First-principles data

LAK on r2SCAN geometries run on InGaZnO4 (amorphous, quench rate = 270 K/ps), Zn atom (bonded to 4 O; 2.58 Å from the defect) at interstitial H (charge -1; as a hydroxyl; nearest metals Ga at 2.5 Å, Zn at 2.6 Å, Zn at 2.7 Å, In at 2.7 Å and Zn at 2.8 Å) (remark: such values missed their lab check; a learned potential made the glass; it may ionize in a larger cell; metals trap two of the electrons, and in HSE06 such forms are almost never as stable as charge +1; includes a lasting rearrangement of the glass) finished: ⁶⁷Zn quadrupolar coupling constant C_Q = -22.7 MHz